First-principles data

An In atom (bonded to 4 O; 2.66 Å from the defect) at an O vacancy holding two H (charge +2; as one H on metal and a hydroxyl; the missing O was bonded to 1 In and 3 Zn; nearest metals Zn at 1.9 Å, In at 1.9 Å, Zn at 2.0 Å, Zn at 3.1 Å and Zn at 3.2 Å) in amorphous InGaZnO4 with a low mass density of 4.75 g cm⁻³ was studied in r2SCAN (remark: not checked against measurements; a learned potential made the glass; without the cell's charged background, about 0.2 eV higher per unit of positive charge; with the core hole its sign may differ), where its initial-state In 1s core-level binding energy shift relative to the In average in the defect-free film equals 0.42 eV and its In 1s binding energy shift without final-state effects, relative to the same atom in the absence of the defect equals 0.49 eV.